Calculated properties

film of trigonal BiPO₄(10-10) on tetragonal BPO₄(100); r²SCAN+rVV10; work of interfacial separation 1.03 J/m²; dipole potential step across the interface -1.11 eV